* rutile stannic oxide (#136), native oxygen interstitial (Oᵢ), charge +1, spin 1/2, about C1 symmetry, nucleus: Sn with 6 O at 1.96 to 2.11 Å, 2.11 Å from the atom with the most spin: HSE06 (remark: the isotropic part lacks core polarization) ¹¹⁹Sn isotropic hyperfine parameter 34.0 MHz, axial component b of the tin-119 hyperfine tensor (A∥ = A_iso + 2b) -2.70 MHz
* InGaZnO4 (P2/m), Sn on Ga's site next to interstitial F, Ga and Zn ordered in rows, charge +1, spin 1/2, about Cs symmetry, nucleus: Sn with 5 O at 2.01 to 2.11 Å and 1 F at 2.07 Å, part of the defect, 4.28 Å from the atom with the most spin: PBEsol on HSE06 geometries (remark: the isotropic part lacks core polarization) ¹¹⁹Sn isotropic hyperfine parameter 17.7 MHz, axial component b of the tin-119 hyperfine tensor (A∥ = A_iso + 2b) -1.14 MHz